Calculated properties

Calculations on LaSbO4 (C2/c) with PBEsol yield a B0 of 132 GPa.

Calculations on tetragonal Fe2CoPt2Ni (P4mm, tetragonal) with EAM (force field) yield a B0 of 187 GPa.

Calculations on cubic SrMg2Y (Fm-3m, cubic) with PET-OMat-S (machine-learned potential) yield a B0 of 28 GPa.

Calculations on Nb3CoAl3Ga2 (P-62m) with PBEsol yield a B0 of 157 GPa.